vdW-DF-cx run on TiFe3Bi3PbO12 (#1), neutral oxygen monovacancy (V_O) (site 6 of 12), 40-atom host supercell (remark: not the ground state) finished: total spin magnetic moment of the cell = 28 Bohr magnetons, maximum site-projected spin moment = 3.909 Bohr magnetons
DFT-PBEsol run on AlGa7As7Sb (#160), neutral gallium monovacancy (V_Ga) (site 7 of 7), 48-atom host supercell (remark: doubtful) finished: total spin magnetic moment of the cell = 0.157 Bohr magnetons, maximum site-projected spin moment = 0.018 Bohr magnetons
r2SCAN+D3(BJ)-ATM run on PdNa2O3 (#12), neutral palladium monovacancy (V_Pd), 36-atom host supercell finished: total spin magnetic moment of the cell = 4 Bohr magnetons, maximum site-projected spin moment = 0.563 Bohr magnetons
TASK run on stannite copper cadmium tin selenide (#121), iridium-on-copper substitution (Ir_Cu), substituted fraction x = 1/8 (remark: doubtful: the moment doesn't fit the electron count, so bands are partly filled on this k-mesh) finished: total spin magnetic moment of the cell = 1.259 Bohr magnetons, maximum site-projected spin moment = 0.692 Bohr magnetons
r2SCAN+rVV10 run on CdMgSe2 (#115), phosphorus-on-selenium substitution (P_Se), substituted fraction x = 1/16 finished: total spin magnetic moment of the cell = 1 Bohr magnetons, maximum site-projected spin moment = 0.293 Bohr magnetons
DFT (LDA) run on CuBS2 (#122), selenium-on-copper substitution (Se_Cu), substituted fraction x = 1/8 (remark: doubtful) finished: total spin magnetic moment of the cell = 0.124 Bohr magnetons, maximum site-projected spin moment = 0.068 Bohr magnetons
DFT-HSE06 run on Mg3GaAlN4 (Cc), neutral Mg vacancy (site 3 of 3), 36-atom cell (remark: doubtful) finished: total spin magnetic moment of the cell = 2 Bohr magnetons
DFT-r2SCAN run on CoAsO4 (#30), tin-on-arsenic substitution (Sn_As), substituted fraction x = 1/4 finished: total spin magnetic moment of the cell = 1 Bohr magnetons, maximum site-projected spin moment = 0.593 Bohr magnetons